Simulation summary

RbSbSeS [P-1]; r2SCAN+rVV10 shifted to the HSE06 gap; zero-frequency electronic refractive index: 2.42; high-frequency relative permittivity: 5.85; refractive index at a wavelength of 589 nm: 2.71; birefringence in the long-wavelength limit: 0.647; double refraction for 589 nm light: 0.954; direct absorption edge (α = 1 μm⁻¹): 2.36 eV
Tl$_2$ThSe$_3$ [C2/m]; r2SCAN+rVV10 shifted to the HSE06 gap; zero-frequency electronic refractive index: 2.79; high-frequency relative permittivity: 7.77; refractive index at a wavelength of 589 nm: 3.09; birefringence in the long-wavelength limit: 0.014; double refraction for 589 nm light: 0.042; direct absorption edge (α = 1 μm⁻¹): 2.62 eV
BiRuO$_4$ [Pc]; r2SCAN shifted to the HSE06 gap; zero-frequency electronic refractive index: 3.52; high-frequency relative permittivity: 12.4; refractive index at a wavelength of 589 nm: 3.84; birefringence in the long-wavelength limit: 0.653; double refraction for 589 nm light: 0.890; direct absorption edge (α = 1 μm⁻¹): 1.45 eV
C$_{17}$H$_{13}$F$_4$NOS [P-1]; r2SCAN+rVV10 shifted to the HSE06 gap; zero-frequency electronic refractive index: 1.79; high-frequency relative permittivity: 3.19; refractive index at a wavelength of 589 nm: 1.84; birefringence in the long-wavelength limit: 0.328; double refraction for 589 nm light: 0.380; Abbe number: 20
YBi(BO$_3$)$_2$ [R-3]; r2SCAN shifted to the HSE06 gap; zero-frequency electronic refractive index: 1.93; high-frequency relative permittivity: 3.72; refractive index at a wavelength of 589 nm: 1.97; birefringence in the long-wavelength limit: 0.070; double refraction for 589 nm light: 0.077; Abbe number: 33
Cs$_2$MnSnTe$_4$ [Fddd]; r2SCAN+rVV10 shifted to the HSE06 gap; zero-frequency electronic refractive index: 2.47; high-frequency relative permittivity: 6.12; refractive index at a wavelength of 589 nm: 2.92; birefringence in the long-wavelength limit: 0.230; double refraction for 589 nm light: 0.345; direct absorption edge (α = 1 μm⁻¹): 1.73 eV
Li$_2$YbVF$_8$ [I-4]; r2SCAN+U shifted to the HSE06 gap; zero-frequency electronic refractive index: 1.52; high-frequency relative permittivity: 2.31; refractive index at a wavelength of 589 nm: 1.53; birefringence in the long-wavelength limit: 0.027; double refraction for 589 nm light: 0.032; Abbe number: 52
Na$_4$EuGe$_2$S$_6$ [C2]; r2SCAN shifted to the HSE06 gap; zero-frequency electronic refractive index: 2.07; high-frequency relative permittivity: 4.28; refractive index at a wavelength of 589 nm: 2.17; birefringence in the long-wavelength limit: 0.113; double refraction for 589 nm light: 0.155; direct absorption edge (α = 1 μm⁻¹): 2.59 eV
C16H12ClNO2S [Cc]; r2SCAN+rVV10 shifted to the HSE06 gap; zero-frequency electronic refractive index: 1.92; high-frequency relative permittivity: 3.68; refractive index at a wavelength of 589 nm: 2.20; birefringence in the long-wavelength limit: 0.348; double refraction for 589 nm light: 0.568; direct absorption edge (α = 1 μm⁻¹): 2.27 eV
Li$_3$DyP$_2$ [P-3m1]; r2SCAN shifted to the HSE06 gap; zero-frequency electronic refractive index: 3.14; high-frequency relative permittivity: 9.88; refractive index at a wavelength of 589 nm: 4.02; birefringence in the long-wavelength limit: 0.009; double refraction for 589 nm light: 0.143; direct absorption edge (α = 1 μm⁻¹): 1.76 eV
Ni3O4 [Cmmm]; r2SCAN+U shifted to the HSE06 gap; zero-frequency electronic refractive index: 2.51; high-frequency relative permittivity: 6.30; refractive index at a wavelength of 589 nm: 2.77; birefringence in the long-wavelength limit: 0.261; double refraction for 589 nm light: 0.364; direct absorption edge (α = 1 μm⁻¹): 2.65 eV
K$_4$As$_3$ [Cmcm]; r2SCAN+rVV10 shifted to the HSE06 gap; zero-frequency electronic refractive index: 2.97; high-frequency relative permittivity: 8.82; refractive index at a wavelength of 589 nm: 1.86; birefringence in the long-wavelength limit: 1.108; double refraction for 589 nm light: 1.394; direct absorption edge (α = 1 μm⁻¹): 0.82 eV
C$_3$H$_8$BrNPd [P2$_1$/c]; r2SCAN+rVV10 shifted to the HSE06 gap; zero-frequency electronic refractive index: 1.83; high-frequency relative permittivity: 3.34; refractive index at a wavelength of 589 nm: 1.87; birefringence in the long-wavelength limit: 0.233; double refraction for 589 nm light: 0.272; Abbe number: 25
EuTiF$_6$ [Fm-3m]; r2SCAN shifted to the HSE06 gap; zero-frequency electronic refractive index: 2.63; high-frequency relative permittivity: 6.93; refractive index at a wavelength of 589 nm: 0.97; direct absorption edge (α = 1 μm⁻¹): 0.82 eV; theoretical onset–gap separation (E$_{onset}$ − E$_{gap}$): 0.00 eV; direct absorption edge (α = 10 μm⁻¹): 0.83 eV
brownmillerite Sr$_2$In$_2$O$_5$ [Ima2]; r2SCAN shifted to the HSE06 gap; zero-frequency electronic refractive index: 1.91; high-frequency relative permittivity: 3.64; refractive index at a wavelength of 589 nm: 1.96; birefringence in the long-wavelength limit: 0.035; double refraction for 589 nm light: 0.042; direct absorption edge (α = 1 μm⁻¹): 3.38 eV
Sr$_6$Bi$_2$PN [P2$_1$/c]; r2SCAN shifted to the HSE06 gap + SOC; zero-frequency electronic refractive index: 3.05; high-frequency relative permittivity: 9.31; refractive index at a wavelength of 589 nm: 3.63; birefringence in the long-wavelength limit: 0.038; double refraction for 589 nm light: 0.026; direct absorption edge (α = 1 μm⁻¹): 0.84 eV